First-principles data

1. ScInN2 (P4/mmm): PBEsol energy of formation -0.9 eV per atom
2. Ga3Hg2InSe8 (C2, no. 5): PBE (remark: doubtful: it includes the strain energy of another functional's geometry) energy of formation -0.5 eV per atom
3. AlGa2N3 (P3m1, no. 156): PBE lattice constant a 3.183 Å, lattice constant c 7.802 Å, density 5.056 g/cm³, mean distance to the nearest neighbour 1.935 Å, shortest distance between two atoms 1.900 Å
4. CoGe2Ni (010) surface (Pmn2_1, no. 31), slab thickness = 16.0 Å: RPBE (remark: doubtful: it includes the strain energy of another functional's geometry) surface energy 1.8 J/m²
5. WMo3S4Se4 (P3m1), neutral Mo vacancy (next to 3 S and 3 Se), 36-atom cell, from the pure elements: PET-MAD-S 1.6+D3(BJ) (machine-learned potential) defect formation energy 5.6 eV
6. yttrium monoaluminate (YAlO3) (R32, no. 155), Ti(Y) defect, Ti doping level: 12.5%: r²SCAN lattice constant a 5.299 Å, lattice constant c 13.73 Å, mean distance from the doped site to its 6 nearest neighbours 2.077 Å, change in volume per atom -2.057 %
7. 3R-NbS2 (R3m): PBE+D3(BJ) energy of formation -1.2 eV per atom [expt.: NbS2 (phase not stated): formation enthalpy -356 kJ/mol (298.15 K)]
8. PbS2Sn (11-20) surface (R-3m, no. 166), slab thickness = 8.4 Å: LDA (remark: doubtful: it includes the strain energy of another functional's geometry) surface energy 0.4 J/m²
9. CuPt (P4/mmm, no. 123): MACE-MPA-0 (machine-learned potential) bulk modulus 171 GPa
10. 3R-tungsten(IV) sulfide, sheet, 1 ML: PBE+D3(BJ) mean electron mass 0.32 electron masses
11. B4OsRu (110) surface (Pmm2, no. 25), slab thickness = 12.2 Å: PBE work function 5.4 eV
12. ordered Ga0.5Al0.5P (100) surface (P-4m2, no. 115), slab thickness = 17.5 Å: PBE electron affinity 4.3 eV
13. NaCl-type strontium monosulfide, P(S) defect, 1 out of 27: r²SCAN substitution energy 3.8 eV
14. KLuF4 (R-3m): PET-MAD-S 1.6 (machine-learned potential) bulk modulus 59 GPa
15. Hf2Mg2O10TiZr (Cm, no. 8): MACE-MPA-0 (machine-learned potential) bulk modulus 133 GPa
16. Ge2Si2TaTi (110) surface (F222, no. 22), slab thickness = 8.5 Å: PBEsol mean distance to the nearest neighbour 2.540 Å, distance between the film's outermost nuclei 7.670 Å, shortest distance between two atoms 2.497 Å
17. α-titanous chloride (R-3, no. 148), sheet, 1 ML: r²SCAN net moment 0.2 μB per atom
18. Nb2W2S7Se (Pm), neutral S vacancy (site 2 of 7), 24-atom cell, from the pure elements: LDA (remark: doubtful: it includes the strain energy of another functional's geometry) defect formation energy 3.6 eV
19. muriate of potash (KCl), (001)-oriented surface, slab thickness = 9.4 Å: HSE06 calculated band gap 6.2 eV [expt.: bulk KCl (Fm-3m): band gap 8.7 eV]
20. BiInSe3 (R3m, no. 160), sheet, 1 ML: LDA (remark: doubtful) ionization potential 5.9 eV
21. ordered ZnSe0.25S0.75 (P-43m, no. 215): r²SCAN (remark: doubtful: it includes the strain energy of another functional's geometry) energy of mixing from ZnS and ZnSe in the F-43m structure 7.737 meV/atom
22. Al3CoTaTi (010) surface (Amm2, no. 38), slab thickness = 3.7 Å: PBEsol surface energy 2.1 J/m²
23. B2NiTa (001) surface (Pnma, no. 62), slab thickness = 12.2 Å: r²SCAN mean distance to the nearest neighbour 1.988 Å, distance between the film's outermost nuclei 10.83 Å, shortest distance between two atoms 1.701 Å
24. Al2CoNi (001) surface (P2_1, no. 4), slab thickness = 9.1 Å: EAM (force field) surface energy 2.6 J/m²
25. 2H-germanium (0001) surface, slab thickness 16.5 Å, H-passivated: vdW-DF-cx work function 4.2 eV
26. Al12Nb (Im-3, no. 204), Al(i) (q = 0) defect, 26-atom supercell: PBEsol largest shift of a host atom 0.680 Å
27. CoRuSb2Si2 (R3m, no. 160), V(Ru) (q = 0) defect, 24-atom supercell: PBEsol density of states within about 0.4 eV of the Fermi level 0.449 states/eV per atom
28. Al2CNTi4 (10-10) surface (P-3m1, no. 164), slab thickness = 10.5 Å: PBEsol density of states within about 0.2 eV of the Fermi level 0.717 states/eV per atom
29. TaMoCN (P3m1), (11-20) surface, 4.4 Å film: PBE work function 4.0 eV
30. CHf2N (010) surface (C2/m, no. 12), slab thickness = 8.1 Å: rev-vdW-DF2 calculated band gap 0.0 eV
31. AlInS3 (R-3, no. 148): PBE+D3 mean electron mass 0.12 electron masses
32. ScHfCo2 (Fm-3m), (110) surface, 4.4 Å film: PBE net moment 0.0 μB per atom